Computed values

formula & symmetry & system & method & V/N [Å³/atom] \\
\hline
orthorhombic Ti2VCN2 & Imm2, orthorhombic & - & DFT-PBE & 9.4 \\
MoSSe & P-6m2 & +0.5% uniaxial strain along [0001] & PBE+D3(BJ) & 18.5 \\
Si3P4 & P63/m & at 1 GPa & optB88-vdW & 22.1 \\
monoclinic Ru2CoNiSi8 & P2/m, monoclinic & under an applied pressure of 3 GPa & DFT-PBE & 13.9 \\